r2SCAN + SOC gives hexagonal ZnO (space group P63mc, #186) a valence spin splitting of 0.00 meV and a conduction spin splitting of 0.00 meV. r2SCAN + SOC predicts that orthorhombic BiBa4SbO (space group Cmcm, #63) has a valence spin splitting of 0.00 meV, a valence spin splitting coefficient α of 0.00 eV Å, a conduction spin splitting of 0.00 meV and a conduction spin splitting coefficient α of 0.00 eV Å.